* one adsorbed Rh atom at an A-type step (square microfacet) of Rh(111) with an alternating Rh–Co step edge: RPBE (remark: the same calculation in r2SCAN+rVV10 missed its lab check on barriers; the added element's arrangement is assumed) diffusion barrier for hops on the terrace above the step 0.185 eV, activation energy for adatom hopping along the foot of the step 0.752 eV, step-descent barrier by hopping, from the upper step edge 0.557 eV, Ehrlich–Schwoebel barrier for hopping (step-descent saddle energy minus terrace saddle energy) 0.207 eV, step-descent barrier by exchange, from the upper step edge 0.236 eV, Ehrlich–Schwoebel barrier for exchange (step-descent saddle energy minus terrace saddle energy) -0.115 eV